Calculated properties

compound	symmetry	system	theory	E_vac − E_CBM [eV]
AgPd(SO4)2	C2/m	(100) surface, ending in O over O and S, from the bulk band edges	HSE06	7.50